r2SCAN ΔSCF on r2SCAN+rVV10 geometries predicts that a surface Si atom (bonded to Si and 2 Ge, and to Cl of the adsorbate; 0.6 Å below the adsorbate-free surface's top heavy atom) beside intact adsorbed Si2Cl6 on pristine Si0.5Ge0.5(100) with buckled dimers in a p(2×2) arrangement (surface coverage 0.82 nm⁻²) (remark: its lab check passed, but had no case like this; one random arrangement of the alloy; at best metastable, as a reacted form is lower) has a Si 2p3/2 binding energy (referenced to the vacuum level of the adsorbate-free surface, calibrated to one measured line) of 104.94 eV, a Si 2p3/2 binding energy shift relative to the substrate peak of 0.73 eV, an initial-state Si 2p3/2 chemical shift referenced to the substrate signal of 0.62 eV and a Si 2p3/2 core-level shift from the substrate line (final-state part only) of 0.11 eV.